Simulation summary

| compound | symmetry | method | result |
|---|---|---|---|
| Y2GeTe4 | C2/m, no. 12 | r2SCAN+rVV10 | Y a-axis RMS displacement at 298 K 0.126 Å; Y rms displacement from equilibrium along b, ⟨u_b²⟩^(1/2), at 298 K 0.105 Å; root-mean-square displacement of yttrium along the c axis at 298 K 0.102 Å; Ge a-axis RMS displacement at 298 K 0.151 Å; Ge rms displacement from equilibrium along b, ⟨u_b²⟩^(1/2), at 298 K 0.167 Å; root-mean-square displacement of germanium along the c axis at 298 K 0.154 Å |
| Zn(BF4)2 (zinc fluoroborate) | C2/c, no. 15 | r2SCAN+rVV10 | F a-axis RMS displacement at 298 K 0.164 Å; F rms displacement from equilibrium along b, ⟨u_b²⟩^(1/2), at 298 K 0.187 Å; root-mean-square displacement of fluorine along the c axis at 298 K 0.149 Å |
| NiPtS4 | P2/m | r2SCAN+rVV10 | Ni a-axis RMS displacement at 298 K 0.068 Å; Ni rms displacement from equilibrium along b, ⟨u_b²⟩^(1/2), at 298 K 0.068 Å; root-mean-square displacement of nickel along the c axis at 298 K 0.101 Å; Pt a-axis RMS displacement at 298 K 0.064 Å; Pt rms displacement from equilibrium along b, ⟨u_b²⟩^(1/2), at 298 K 0.060 Å; root-mean-square displacement of platinum along the c axis at 298 K 0.099 Å |
| Sm3GaO6 | Cmc21, no. 36 | r²SCAN | O a-axis RMS displacement at 298 K 0.082 Å; O rms displacement from equilibrium along b, ⟨u_b²⟩^(1/2), at 298 K 0.079 Å; root-mean-square displacement of oxygen along the c axis at 298 K 0.076 Å |
| orthorhombic manganese(II) orthovanadate | - | r2SCAN+U | O a-axis RMS displacement at 298 K 0.089 Å; O rms displacement from equilibrium along b, ⟨u_b²⟩^(1/2), at 298 K 0.088 Å; root-mean-square displacement of oxygen along the c axis at 298 K 0.089 Å |
| K2Mg3Cl8 | C2/m, no. 12 | r2SCAN+rVV10 | Cl a-axis RMS displacement at 298 K 0.143 Å; Cl rms displacement from equilibrium along b, ⟨u_b²⟩^(1/2), at 298 K 0.138 Å; root-mean-square displacement of chlorine along the c axis at 298 K 0.138 Å |
| theta-Al2O3 | C2/m | r²SCAN | Al a-axis RMS displacement at 298 K 0.060 Å; Al rms displacement from equilibrium along b, ⟨u_b²⟩^(1/2), at 298 K 0.055 Å; root-mean-square displacement of aluminum along the c axis at 298 K 0.058 Å; O a-axis RMS displacement at 298 K 0.065 Å; O rms displacement from equilibrium along b, ⟨u_b²⟩^(1/2), at 298 K 0.062 Å; root-mean-square displacement of oxygen along the c axis at 298 K 0.064 Å |
| CuInSiSe4 | I-4 | r2SCAN+rVV10 | root-mean-square displacement of selenium along the c axis at 298 K 0.114 Å; 298 K rms displacement ⟨u_⊥c²⟩^(1/2) of selenium atoms 0.107 Å |
| Hf(AsO4)F | C2/m, no. 12 | r²SCAN | Hf a-axis RMS displacement at 298 K 0.062 Å; Hf rms displacement from equilibrium along b, ⟨u_b²⟩^(1/2), at 298 K 0.059 Å; root-mean-square displacement of hafnium along the c axis at 298 K 0.067 Å; As a-axis RMS displacement at 298 K 0.060 Å; As rms displacement from equilibrium along b, ⟨u_b²⟩^(1/2), at 298 K 0.066 Å; root-mean-square displacement of arsenic along the c axis at 298 K 0.057 Å |
| kurgantaite (SrCaB5O9Cl·H2O) | - | r²SCAN | O a-axis RMS displacement at 298 K 0.075 Å; O rms displacement from equilibrium along b, ⟨u_b²⟩^(1/2), at 298 K 0.095 Å; root-mean-square displacement of oxygen along the c axis at 298 K 0.094 Å; Cl a-axis RMS displacement at 298 K 0.146 Å; Cl rms displacement from equilibrium along b, ⟨u_b²⟩^(1/2), at 298 K 0.124 Å; root-mean-square displacement of chlorine along the c axis at 298 K 0.116 Å |
| Sr2Zn2As3 | C2/m | r²SCAN | Sr a-axis RMS displacement at 298 K 0.100 Å; Sr rms displacement from equilibrium along b, ⟨u_b²⟩^(1/2), at 298 K 0.095 Å; root-mean-square displacement of strontium along the c axis at 298 K 0.091 Å; Zn a-axis RMS displacement at 298 K 0.110 Å; Zn rms displacement from equilibrium along b, ⟨u_b²⟩^(1/2), at 298 K 0.104 Å; root-mean-square displacement of zinc along the c axis at 298 K 0.107 Å |
| BaCdPF | P4/nmm, no. 129 | r²SCAN | root-mean-square displacement of fluorine along the c axis at 298 K 0.116 Å; 298 K rms displacement ⟨u_⊥c²⟩^(1/2) of fluorine atoms 0.111 Å |